DFT results

Calculations on the sodium lanthanum oxide NaLaO2 [I4_1/amd, No. 141] with PBEsol yield a formation energy from the elements of -2.7 eV/atom.